TiRh2Ge [#139] by PET-OMAD-S (machine-learned potential) -> G_Hill 75.15 GPa, isotropic Young's modulus in the Voigt–Reuss–Hill (VRH) scheme 200.8 GPa, polycrystalline Poisson's ratio ν (Hill average) 0.336, longitudinal acoustic velocity (polycrystalline average) 5.571 km s⁻¹, speed of sound (shear waves, polycrystal) 2.771 km s⁻¹, Debye temperature derived from elastic moduli 385.6 K